Crystal  Space group  System  Method  Remark  Result  observed
CsPbBr3  No. 63  uniaxial [100] strain of -1%  DFT-PBEsol  -  elastic strain energy 0.247 meV/atom; applied uniaxial stress (σ > 0 for tension) -0.207 GPa  -
Ti3Pd5  No. 123  uniaxial [100] strain of -2.4%  HSE03  -  calculated band-gap energy 0.00 eV  -
Co2ClI5  No. 38  -  r2SCAN+rVV10  -  cell volume per atom 31.0 Å^3/atom  -
YS2  No. 12  -  r2SCAN+D3(BJ)  without LO-TO splitting  highest Γ-point phonon frequency 523 cm⁻¹  -
W2CrSe4Te2  No. 156  pressure: 6 GPa  GW (G0W0@r2SCAN)  -  calculated minimum vertical band gap 0.993 eV  -
MnCN2  No. 166  -  PBEsol+SOC  -  net spin moment 0.00 Bohr magnetons per atom  -
Ga7P5Sb2  No. 160  biaxially strained by -1.5% in the (10-10) plane  DFT-PBEsol  -  elastic strain energy 4.462 meV/atom; ⟨σ_∥⟩ (tension positive) -2.177 GPa  -
yellow HgI2  No. 36  -  r2SCAN+rVV10  -  electron effective mass m* 0.77 m_0  HgI2 (phase not stated): electron mass 0.39 m_e (along c, polaron mass, at 5 K or lower, cyclotron resonance)
NiMo2Si2  No. 12  uniaxial [001] strain of -1%  DFT-PBEsol  -  cell volume per atom 13.1 Å^3/atom  -
CoCu5  No. 12  -  PBEsol+DMFT  -  largest lasting magnetic moment of any d shell in the paramagnetic regime 1.053 Bohr magnetons; largest equal-time local magnetic moment of any d shell 1.610 Bohr magnetons; quasiparticle mass enhancement 2.658  -
Ti2Se  No. 194  in the Hf2Se lattice  AM05  -  average DOS within approximately ±0.2 eV of the Fermi level 0.815 states/eV per atom  -
LiScPb2O6  No. 162  -  DFT-PBEsol  -  formation energy -1.68 eV atom⁻¹  -
SrHOBr  No. 186  -  DFT-r2SCAN  -  formation energy -2.26 eV atom⁻¹  -
Ta3VC4  No. 221  uniaxial [001] strain of +1.6%  DFT-PBEsol  -  average DOS within approximately ±0.2 eV of the Fermi level 0.444 states/eV per atom; elastic strain energy 4.373 meV/atom; applied uniaxial stress (σ > 0 for tension) 9.188 GPa  -
LuZnPO  R-3m  -  MACE-MPA-0 (machine-learned potential)  -  formation energy -1.94 eV atom⁻¹  -
Sn4Si3Ge  No. 156  biaxially strained by -1.5% in the (0001) plane  AM05  doubtful: the gap is so narrow that the bands may be crossed or inverted  calculated minimum vertical band gap 0.218 eV  -
La3BiSe2  No. 164  -  DFT-PBEsol  -  average DOS within approximately ±0.2 eV of the Fermi level 0.483 states/eV per atom  -
LaCoH5  No. 71  -  DFT-PBEsol  -  average DOS within approximately ±0.2 eV of the Fermi level 0.110 states/eV per atom  -
Hf2PdSi2  P4/mbm  -  BEEF-vdW  -  average DOS within approximately ±0.2 eV of the Fermi level 0.346 states/eV per atom  -
Ni2RhAl5  No. 44  -  DFT-HSE06  -  cell volume per atom 13.1 Å^3/atom  -
MoPd8  No. 139  biaxially strained by +1.5% in the (001) plane  DFT (LDA)  doubtful: the average over energy may be far from the value at the Fermi level itself, and can even change the other way  average DOS within approximately ±0.2 eV of the Fermi level 0.889 states/eV per atom  -
TaPt6Sn  No. 123  -  PET-MAD-S 1.6 (machine-learned potential)  -  formation energy -0.57 eV atom⁻¹  -
ScCl3  P63/m  -  DFT-HSE06  -  calculated minimum vertical band gap 4.614 eV  -
PbWF6  No. 87  -  MACE-MPA-0 (machine-learned potential)  doubtful; without LO-TO splitting  highest Γ-point phonon frequency 544 cm⁻¹  -
CaNiO  No. 131  in the CaNiN lattice  DFT (LDA)  -  G_VRH 53.61 GPa; polycrystalline Young's modulus (Hill) 139.2 GPa; elastic stiffness constant C11 351.8 GPa; elastic stiffness constant C12 68.07 GPa; elastic stiffness constant C33 130.1 GPa; elastic stiffness constant C44 36.16 GPa  -
Ta3NbO10  P1  +3% uniaxial strain along [100], other dimensions held  DFT-HSE06  -  calculated minimum vertical band gap 4.513 eV  -
Nb3WCo8Al4  Pm-3m  -  SCAN+rVV10  -  net spin moment 0.56 Bohr magnetons per atom  -
Pd2Au5AgHg  No. 1  -  DFT-PBEsol  -  calculated band-gap energy 0.00 eV  -
LiTiRhPb  No. 216  in the LiZrRhPb lattice  DFT-PBEsol  -  G_VRH 32.66 GPa; polycrystalline Young's modulus (Hill) 87.20 GPa; elastic stiffness constant C11 120.5 GPa; elastic stiffness constant C12 71.82 GPa; elastic stiffness constant C44 39.79 GPa  -
Cd3GeS3Te  No. 38  in the Cd3SnS3Te lattice  DFT (LDA)  -  calculated band-gap energy 0.00 eV  -
Sn2VMo2Se10  No. 164  -  rVV10  -  cell volume per atom 23.5 Å^3/atom  -
V5Cr4  No. 139  -  SevenNet-0 (machine-learned potential)  -  minimum optical phonon frequency ω_min at the Γ point (imaginary modes negative) 91.05 cm⁻¹  -